{"formula": "CuSnPbSe3", "sg": "P21/m", "case": "same cell size and shape as BaSnCuSe3", "xc": "HSE06", "computed VBM–CBM gap [eV]": 0.00}
{"formula": "CrCoPr2O6", "sg": "R-3", "xc": "r2SCAN", "remark": "doubtful: the cell isn't fully relaxed", "computed VBM–CBM gap [eV]": 0.00}